Calculated properties

formula & space group & system & theory & remark & isotropic component of the ¹⁷⁷Hf hyperfine tensor [MHz] & dipolar ¹⁷⁷Hf hyperfine coupling constant T (A∥ = a_iso + 2T) [MHz] \\
\hline
o-HfO2 & Pca2_1 & F(O)–H(i) center, charge -1, spin 1/2, on the O site with 3 Hf at a mean 2.10 Å, about C1 symmetry, nucleus: Hf with 1 H at 1.98 Å, 6 O at 2.07 to 2.58 Å and 1 F at 2.54 Å, with the most spin & PBEsol on HSE06 geometries & hardly checked against measurements for such a metal; this charge is never the stable one; the electron may be partly the host's own; the orbital term is left out, and may be large; the isotropic part lacks core polarization & 53.5 & 6.41 \\